According to HSE06-D3(BJ)//r2SCAN+rVV10, the etch step F2(g) → F (on a further Ge) + F (on a further Si), with the surface's Si-Ge and Ge-F parted, and Ge-F formed (the first reaction of F2 near the Si-Si back bond of (*Si)SiF3; once the site has reacted with 2 F2) on Si0.5Ge0.5(100)-(2×1), with one F on each dimer atom (near the site: one Si atom starts bonded to Si at 2.34, Si at 2.36, Si at 2.38, Ge at 2.40 Å, 1.22 nm² cell) (remark: r2SCAN+rVV10 missed its lab check on barriers; another bond may react more easily; one random arrangement of the alloy; the saddle may be that of another motion) has an activation barrier relative to the adsorbed state of 0.09 eV, a transition-state energy vs. reactants at infinite separation of 0.05 eV, a backward reaction barrier of 5.79 eV and an effective activation energy E$_a$,eff (largest uphill climb from any state to a later one) of 0.09 eV.